diamond (carbon), W_C defect, charge 0, spin 1, about Td symmetry, nucleus: C with 4 C at 1.50 to 1.56 Å, 2.59 Å from the atom with the most spin, mean of 12 alike; DD-PBE0 on HSE06 geometries; isotropic ¹³C hyperfine coupling a: 24.9 MHz; axial ¹³C hyperfine coupling b (A∥ = a + 2b): 1.64 MHz; net spin on the atom (in its Voronoi cell): 0.028 electrons
amorphous Si3N4 functionalized with NH2 (4.3/nm²) and NH (4.3/nm²), etch step (*N)3SiF + HCl(g) → (*N)2SiClF + *NH (HCl breaking the Si-N back bond), cleavage of the 1.74 Å bond of the Si initially coordinated by F at 1.61 Å and N at 1.74, 1.74 and 1.75 Å, cell area 1.16 nm²; transition-state theory on rev-vdW-DF2//r2SCAN+rVV10 (remark: r2SCAN+rVV10 missed its lab check on barriers; a higher saddle may lie on the way; its edge-sharing tetrahedra may be unusually reactive; one patch of a glass that a learned potential made; one site of one small amorphous model; the saddle covers only a later part of the step; the surface is metastable, as it has a lower form); log10 of the rate of crossing the barrier in s⁻¹ (from the gas at 1 Torr, per free site, 250 °C): -10.3; log10 of the rate of crossing the barrier in s⁻¹ (from the gas at 1 Torr, per free site, 600 °C): -5.3
OH-covered a-SiO2 with 4.1 OH nm⁻², reaction O-H* + O-Sb(NMe2)2* → (O)2Sb(NMe2)* + HNMe2 (later ligand exchange; following O-H* + Sb(NMe2)3 → O-Sb(NMe2)2* + HNMe2; the grafted Sb is bonded to one O of the surface), periodic surface cell, 1.45 nm²; transition-state theory on r2SCAN+rVV10 (remark: this method missed its lab check on barriers; may be largely strain; one patch of a glass that a learned potential made; the products lie above the transition state); log10 of the rate constant of crossing the barrier in s⁻¹ (100 °C): 10.0; log10 of the rate constant of crossing the barrier in s⁻¹ (200 °C): 10.5; log10 of the rate constant of crossing the barrier in s⁻¹ (300 °C): 10.8; log10 of the rate constant of crossing the barrier in s⁻¹ (400 °C): 11.0
Cl diffusion along the Σ19 (116)[1-10] symmetric tilt grain boundary in bcc Mo; r²SCAN (remark: this method missed its lab check); energy of the substitutional Cl above the most stable state of Cl there: 1.02 eV; energy of the Cl interstitial or interstitialcy above the most stable state of Cl there: 0.00 eV
hydroxylated monoclinic ZrO2(-111) at a bridging-OH density of 4.5 nm⁻², ordered monolayer of the silanetriol C6H8O3Si (O-H* + R-Si(OH)3 → O-Si(OH)2R* + H2O, R = phenyl), molecules packed at 2.25 per nm², 1 to a cell; optB88-vdW on rev-vdW-DF2 geometries (remark: this kind of calculation missed its lab check; such changes were mostly too negative; the silanes aren't cross-linked; protons moved, so the layer isn't quite the equation's product; includes a rearrangement of the surface); change in work function on coating (the step in the vacuum level, with no band bending): -0.62 eV
rearranged form of amorphous Al2O3 with F, one impact of a neutral 50 eV Ar atom, incident along the normal, aimed at a point 0.1 Å from the highest atom, which is F, on a line that passes 0.07 Å from F 1.3 Å above the top and 0.98 Å from Al at the top, slab at 0 K, depths below the host's highest atom, negative above it; r2SCAN molecular dynamics (remark: one trajectory, not a mean; a learned potential made the glass); gain in potential energy (at 38.6 fs): 10.56 eV; gain in potential energy (at 56.5 fs): 21.00 eV; gain in potential energy (at 107.3 fs): 28.34 eV; gain in potential energy (at 198 fs): 22.06 eV; gain in potential energy (at 278.7 fs): 17.85 eV; gain in potential energy (at 332.7 fs): 15.01 eV
4H-SiC(000-1) terminated by one H per top-layer C atom, after adsorption of 4.1 HCl nm⁻², reaction HCl(g) → HCl(surface, split or whole), 0.98 nm^2 surface supercell; RPBE//r2SCAN+rVV10 (remark: r2SCAN+rVV10 missed its lab check on metals; a rebuilt layer, which a real surface needn't reach; on the hexagonally stacked one of this polytype's two terraces); mean reaction energy (from zero up to this coverage): -0.21 eV; mean reaction energy (from 3.1 per nm² up to this coverage): -0.07 eV
BH3 adsorbed on Ir(111) precovered with 1.9 hfac per nm², 1.61 nm² cell, hfac: hexafluoroacetylacetonate; RPBE//rev-vdW-DF2 (remark: the same calculation in rev-vdW-DF2 missed its lab check on clean surfaces); adsorption energy (negative if bound): -1.91 eV
aluminum nitride, nearest-neighbor S_N–Si_Al pair, charge +1, spin 1/2, about Cs symmetry, nucleus: Al with 4 N at 1.89 to 1.93 Å, 3.28 Å from the atom with the most spin; PBEsol on HSE06 geometries; net spin on the atom (in its Voronoi cell): 0.018 electrons
clean Si(111)(2×2), adatom–rest-atom model, C atom (bonded to 3 H and O) of intact adsorbed MeOH, coverage 0.65 × 10¹⁴ cm⁻²; r2SCAN on r2SCAN+rVV10 geometries (remark: the real surface's full reconstruction is left out; less sure, as electrons probably drifted into a level that the hole pulls down); Bader charge of C (with the core hole, counting its charge): -0.67 e; adsorbate's gain of Bader electrons with the core hole (which overstates the charge transfer): 0.29
clean (10-10)-oriented GaN surface, reaction C3H8(g) → CH(CH3)2* + H* (dissociative adsorption; CH(CH3)2 goes to the Ga atom and H to the N atom) at two top atoms that face each other across a trough (bare Ga and bare N), periodic surface cell, 1.32 nm²; r2SCAN+rVV10; zero-point correction to the activation barrier (from the adsorbed state): -0.14 eV; zero-point correction to the transition-state energy (relative to the separated reactants): -0.11 eV; zero-point correction to the adsorption energy before reaction: 0.02 eV; zero-point correction to the reaction energy (from the separated reactants to the product): 0.02 eV
an extra He atom in amorphous Ti35Al15N50, in one cell, at the most stable site, with nearby atoms N 2.35, N 2.42, Al 2.46, Ti 2.48, N 2.50, N 2.50, N 2.56, N 2.59, Ti 2.59, Al 2.61, N 2.64, Ti 2.67, Ti 3.02, Ti 3.08 Å away, without zero-point energy; PBEsol on rescaled r2SCAN geometries (remark: not checked against measurements; a learned potential made the glass); solution energy at the most stable site (per atom, from He gas): 0.88 eV